DFT results

tetragonal AgAlGeSe4 (space group I-4); HSE06 with spin-orbit coupling; spin splitting at the valence edge in HSE06 27 meV; valley splitting of the valence edge in HSE06 27 meV